Calculated properties

According to HSE06, Na2LaInTe4 [No. 10] has a computed band gap of 0.6 eV.

At the r²SCAN+rVV10 level, TeS2 [No. 5] (at 2 GPa) shows a lattice constant a of 7.406 Å, a lattice constant b of 3.995 Å, a lattice constant c of 4.948 Å, a density of 4.349 g/cm³, a mean distance to the nearest neighbour of 2.214 Å and a shortest distance from S to its first shell of neighbours of 2.075 Å.

At the HISS level, NbRuNiAl [F-43m] shows a density of states within about 0.2 eV of the Fermi level of 0.620 states/eV per atom, a mean Fermi velocity of 4.382 10⁵ m/s, an elastic constant C11 of 160.0 GPa, an elastic constant C12 of 269.0 GPa and an elastic constant C44 of 110.3 GPa.

According to r2SCAN, theta-MnN [I4/mmm] (+1.5% uniaxial strain along [110]) has a volume of 9 Å³ per atom.